a single Cu adatom on Co(0001) with Zn in a quarter of its top layer by RPBE (remark: the added element's arrangement is assumed) => adatom–Co bond length (shortest) at the lowest-barrier diffusion transition state 2.30 Å, elevation above the unadsorbed surface's outermost atom at the activated state of the easiest hop 1.67 Å, Bader partial charge at the lowest-barrier hop's transition state 0.01 e, unsigned Hirshfeld spin moment of the adatom in the transition state for the easiest hop 0.02 Bohr magnetons